Calculated properties

Q: What does r2SCAN+U give for orthorhombic CsSrTiF₆ (Imma)?
A: The m_e* is 10.00 m_0.